Computed values

Task: estimate the an independent-particle absorption spectrum (r2SCAN+rVV10, shifted to HSE06's gap) result for RbSn$_{2}$F$_{5}$ (Imm2, orthorhombic) (remark: by direct transitions alone, 0.06 eV above the indirect gap).
Answer: absorption onset (α = 1 μm⁻¹) 4.51 eV

Task: estimate the r2SCAN with independent particles and HSE06's gap, where absorption reaches 1 per μm result for KWSbO$_{6}$ (Imma, orthorhombic) (remark: by direct transitions alone, 0.11 eV above the indirect gap).
Answer: absorption onset (α = 1 μm⁻¹) 4.43 eV